Calculations on MgIn<sub>6</sub>Sn in No. 123 with r2SCAN yield a density of states at the Fermi level with spin-orbit coupling of 0.47 per eV per atom.
Calculations on SrSn<sub>2</sub>Bi in No. 123 with r2SCAN+rVV10 yield a density of states at the Fermi level with spin-orbit coupling of 0.62 per eV per atom.
Calculations on Mg<sub>6</sub>HgCd<sub>2</sub> in No. 189 with r2SCAN yield a density of states at the Fermi level with spin-orbit coupling of 0.28 per eV per atom.
Calculations on Nb<sub>2</sub>MnPt<sub>3</sub> in No. 65 with r2SCAN yield a density of states at the Fermi level with spin-orbit coupling of 0.58 per eV per atom and a spin-orbit-corrected cohesive energy E<sub>coh</sub> of 5.84 eV per atom.
With r2SCAN, we obtain for WAlSi in No. 43 a density of states at the Fermi level with spin-orbit coupling of 0.42 per eV per atom and a spin-orbit-corrected cohesive energy E<sub>coh</sub> of 5.49 eV per atom.
Calculations on Ba<sub>2</sub>LaSnS<sub>5</sub> in No. 36 with r2SCAN+rVV10 yield a density of states at the Fermi level with spin-orbit coupling of 0.05 per eV per atom.
Calculations on Ag<sub>3</sub>Te<sub>2</sub>S in No. 63 with r2SCAN+rVV10 yield a density of states at the Fermi level with spin-orbit coupling of 0.29 per eV per atom.
With r2SCAN+rVV10, we obtain for KReCl6 in F-43m a density of states at the Fermi level with spin-orbit coupling of 0.54 per eV per atom.
With r2SCAN+rVV10, we obtain for TlBa<sub>6</sub>I<sub>5</sub> in No. 12 a density of states at the Fermi level with spin-orbit coupling of 0.44 per eV per atom.
Calculations on MnTa3Se8 in Imm2 with r2SCAN+rVV10 yield a density of states at the Fermi level with spin-orbit coupling of 0.37 per eV per atom.
With r2SCAN, we obtain for Y<sub>10</sub>Sn<sub>4</sub>C<sub>3</sub> in No. 139 a density of states at the Fermi level with spin-orbit coupling of 0.37 per eV per atom.
Calculations on PtB in No. 166 with r2SCAN yield a density of states at the Fermi level with spin-orbit coupling of 0.16 per eV per atom and a spin-orbit-corrected cohesive energy E<sub>coh</sub> of 5.86 eV per atom.
With r2SCAN+rVV10, we obtain for Sr2GeSbAs in P21/m a density of states at the Fermi level with spin-orbit coupling of 0.12 per eV per atom.
Calculations on Cs6PtCl2 in Pnnm with r2SCAN+rVV10 yield a density of states at the Fermi level with spin-orbit coupling of 0.14 per eV per atom.
With r2SCAN, we obtain for La<sub>2</sub>RhIrGe<sub>4</sub> in No. 38 a density of states at the Fermi level with spin-orbit coupling of 0.45 per eV per atom.
With r2SCAN, we obtain for NiRh12Ir3 in P4/mmm a density of states at the Fermi level with spin-orbit coupling of 1.13 per eV per atom and a spin-orbit-corrected cohesive energy E<sub>coh</sub> of 5.43 eV per atom.
With r2SCAN, we obtain for Sr2Pt3InSi4 in P-4m2 a density of states at the Fermi level with spin-orbit coupling of 0.36 per eV per atom.
Calculations on Gd<sub>3</sub>Ni<sub>2</sub>Hg<sub>2</sub> in No. 65 with r2SCAN yield a density of states at the Fermi level with spin-orbit coupling of 0.63 per eV per atom.
With r2SCAN, we obtain for Ba<sub>2</sub>Au<sub>3</sub>Sb in No. 69 a density of states at the Fermi level with spin-orbit coupling of 0.34 per eV per atom.
Calculations on Y<sub>2</sub>TiPt<sub>3</sub>Al<sub>4</sub> in No. 115 with r2SCAN yield a density of states at the Fermi level with spin-orbit coupling of 0.67 per eV per atom and a spin-orbit-corrected cohesive energy E<sub>coh</sub> of 5.26 eV per atom.
With r2SCAN, we obtain for NpFe4Al8 in I4/mmm a density of states at the Fermi level with spin-orbit coupling of 0.47 per eV per atom.
Calculations on Mg<sub>3</sub>Ag<sub>4</sub>Sn<sub>2</sub> in No. 12 with r2SCAN yield a density of states at the Fermi level with spin-orbit coupling of 0.25 per eV per atom.
Calculations on NbWFe4 in F-43m with r2SCAN yield a density of states at the Fermi level with spin-orbit coupling of 0.65 per eV per atom and a spin-orbit-corrected cohesive energy E<sub>coh</sub> of 5.34 eV per atom.
With r2SCAN+U, we obtain for TlCuHg<sub>2</sub>F<sub>8</sub> in No. 2 a density of states at the Fermi level with spin-orbit coupling of 0.05 per eV per atom.